Compound & Case & Functional & Remark & Result \\
\hline
F-transfer step from adsorbed SiF$_{4}$ to the Mo(321) surface, SiF$_{4}$* → SiF$_{3}$* + F* & - & optB88-vdW//rev-vdW-DF2 & the same calculation in rev-vdW-DF2 missed its lab check; the saddle is mainly another motion than the bond's breaking & activation barrier from the adsorbed reactant 0.15 eV; energy of the transition state relative to the gas-phase reactant -0.20 eV \\
splitting of surface-bound NH$_{2}$NH into surface-bound NHNH and one hydrogen adatom on the (001) face of beta-Mo$_{2}$N terminated by molybdenum and nitrogen & - & r2SCAN+rVV10//rev-vdW-DF2 & the same calculation in rev-vdW-DF2 missed its lab check & activation barrier from the adsorbed reactant 0.86 eV \\
elementary step RhCl(CO)$_{2}$* → Rh(CO)$_{2}$* + Cl* on O-covered Rh(111) with 6.0 preadsorbed O atoms per nm² & simulation cell of 1.01 nm² in the surface plane & optB88-vdW//rev-vdW-DF2 & the same calculation in rev-vdW-DF2 missed its lab check on clean surfaces' barriers; the barrier may be too high, as the path starts above the reactants' lowest state; the layer rearranges into a higher form than its reference, and a lower one may exist & activation barrier from the adsorbed reactant 0.73 eV; energy of the transition state relative to the gas-phase reactant -1.88 eV; energy of the transition state less that on the clean surface, both relative to the gas 1.42 eV \\
the reaction Si2H6* → SiH3SiH2* + H* on Ni-terminated δ-Ni2Si(100) (axes b < a < c) & - & r2SCAN+rVV10//rev-vdW-DF2 & the same calculation in rev-vdW-DF2 missed its lab check; it probably has a faster way to split & activation barrier from the adsorbed reactant 0.01 eV; energy of the transition state relative to the gas-phase reactant -3.44 eV \\